Calculated properties

formula  symmetry  case  functional  remark  result
GeN4Si2  Pm  shear strain of +3.38% between the [001] and [010] directions  DFT-PBEsol  -  mean distance to the nearest neighbour 1.749 Å; shortest distance from Si to its first shell of neighbours 1.724 Å; longest distance from Si to its first shell of neighbours 1.767 Å
BiFe2O6Ti  R3  shear strain of +2.25% between the [11-20] and [0001] directions  DFT-PBE  not the ground state  mean distance to the nearest neighbour 1.989 Å; shortest distance from Fe to its first shell of neighbours 1.962 Å; longest distance from Fe to its first shell of neighbours 2.282 Å
GaLuO3  P3m1  -3.6% (0001) biaxial strain, out-of-plane dimension fixed  DFT-PBEsol  doubtful  mean distance to the nearest neighbour 1.941 Å
GaO3Sc  R-3  lattice fixed to that of GaAlO3  DFT-PBEsol  -  mean distance to the nearest neighbour 1.869 Å; mean distance from the Sc site to its 6 nearest neighbours 2.016 Å